First-principles data

Within HSE06, a nearest-neighbor F_{O}–V_{Ga} pair in β-gallium(III) oxide (CN(Ga site) = 4 O at 1.84 Å on average, CN(O site) = 3 Ga at 1.91 Å on average, total moment 3 μ_B in the +1 charge state and 2 μ_B in the 0 charge state, using the metastable structure of the 0 charge state) (remark: the spin is unsure) is found to have a transition level ε(+1/0) measured from the VBM of 1.11 eV and a transition level ε(+1/0) measured down from the CBM of 3.10 eV. Within HSE06, As_{Se} in Zn3MgSe4 (P-43m) (chemically ordered alloy) (remark: a charge may not be stable; the host's gap may be too narrow; not checked against measurements) is found to have a transition level ε(+2/+1) measured from the VBM of 0.06 eV and a transition level ε(+2/+1) measured down from the CBM of 2.58 eV. A nearest-neighbor Mn_{Ga}–V_{N} pair in wurtzite gallium nitride (P6_3mc) (spin magnetic moments of 4 and 5 μB in charge states +1 and 0, respectively, metastable in charge state +1) was studied in HISS (remark: this method missed its lab check), where its transition level ε(+1/0) measured from the VBM equals 0.93 eV and its transition level ε(+1/0) measured down from the CBM equals 3.13 eV. W_{i} in Al7ScN8 (Cm) (chemically ordered alloy) was studied in HSE06 (remark: a lower state may be missing; spin-orbit coupling matters here, and is left out; less sure for a partly filled d or f shell; the host's gap may be too narrow; this method missed its lab check), where its transition level ε(0/-2) measured from the VBM equals 4.77 eV and its transition level ε(0/-2) measured down from the CBM equals 0.58 eV. Within G₀W₀@r2SCAN + r2SCAN relaxation energies, Sn_{Zn} in Zn7MgSe8 (F-43m) (atomically ordered alloy, substitution at the 4b Wyckoff site, 4 neighbouring Se atoms, average site–Se distance 2.47 Å) (remark: the host's gap may be too narrow; not converged with the cell's size; not checked against measurements) is found to have a transition level ε(+2/+1) measured from the VBM of 1.34 eV and a transition level ε(+1/0) measured from the VBM of 1.69 eV. As_{Zn} in ZnMgSe2 (P-4m2) (chemically ordered alloy) was studied in r2SCAN+rVV10 with HSE06 band edges (remark: a charge may not be stable; the host's gap may be too narrow), where its transition level ε(+2/+1) measured from the VBM equals 0.22 eV and its transition level ε(+2/+1) measured down from the CBM equals 2.73 eV. Within DD-RSH-CAM, Re_{Zr} in zircon-type ZrSiO4 (remark: spin-orbit coupling matters here, and is left out; less sure for a partly filled d or f shell; a charge may not be stable) is found to have a transition level ε(-1/-2) measured from the VBM of 7.03 eV and a transition level ε(-1/-2) measured down from the CBM of 0.97 eV. Within r2SCAN+rVV10 with HSE06 band edges + a hydrogenic model with r2SCAN's band mass, interstitial K in Al4Sb3As (P-43m) (an ordered alloy) (remark: a lower state may be missing; spin-orbit coupling matters here, and is left out) is found to have a transition level ε(+1/0) measured from the VBM of 1.40 eV and a transition level ε(+1/0) measured down from the CBM of 0.02 eV.